DFT results

Calculations on the (10-10) surface of Ag2LaLiP2 in P-3m1 (14.8-Å-thick slab) with PBEsol yield an electron affinity (EA) of 4.53 eV.
With r²SCAN+SOC, we obtain for the Si(P) defect (site 2 of 6) in Mo3WP6As2 in Cm (1 of 18 replaced) an electronic density of states near the Fermi level (within about 0.4 eV) of 0.206 states/eV per atom.
With PBEsol, we obtain for GaIn4Te4Se in Imm2 an electronic density of states near the Fermi level (within about 0.2 eV) of 0.471 states/eV per atom, a Hill-averaged shear modulus GH of 16.14 GPa, a Young's modulus (Voigt–Reuss–Hill average) of 43.68 GPa, an isotropic Poisson ratio (VRH) of 0.353, a longitudinal sound velocity vl (polycrystalline) of 3.240 km/s and a vt (polycrystal) of 1.544 km/s.
With r2SCAN, we obtain for the Va(Zr)^× defect in CuIr2Zr in P4/mmm (32 atoms/cell) an electronic density of states near the Fermi level (within about 0.4 eV) of 0.797 states/eV per atom.
With MACE-MPA-0 (machine-learned potential), we obtain for Sr3BaSb4O14 in Amm2 a ΔHf of -2.17 eV/atom.
With r2SCAN, we obtain for In5AlCo8Mn2 in P2/m a net magnetic moment μ of 0.89 μB/atom.
With HSEsol, we obtain for the (100) surface of SnNi2LaP in P4/nmm (6.4-Å-thick slab) a theoretical Eg of 0.00 eV.
With PBEsol, we obtain for the (110) surface of Ba4AsSe2 in Cmcm (8.7-Å-thick slab) (remark: doubtful) an electronic density of states near the Fermi level (within about 0.2 eV) of 0.678 states/eV per atom.
With rMS-RPBEl, we obtain for the Va(Ga)^× defect (8-fold site) in Ga3Pt4MgSr2 in P-4m2 (40 atoms/cell) an electronic density of states near the Fermi level (within about 0.4 eV) of 0.416 states/eV per atom.
With LDA, we obtain for the In(Sr)^× defect in In3Mg5Sr2 in P-4m2 (30 atoms/cell) an electronic density of states near the Fermi level (within about 0.4 eV) of 0.464 states/eV per atom.
Calculations on the Va(La)^× defect (site 1 of 2) in GaLa5Te8 in I-4 (28-atom host supercell, chemical potentials taken from the elemental phases) with MACE-MPA-0 (machine-learned potential) (remark: doubtful) yield a formation energy E_f of 4.27 eV.
With HSE06, we obtain for the (110) surface of AlCoRuHf in F-43m (4.3-Å-thick slab) (remark: doubtful: it includes the strain energy of another functional's geometry) a surface energy σ of 2.50 J/m².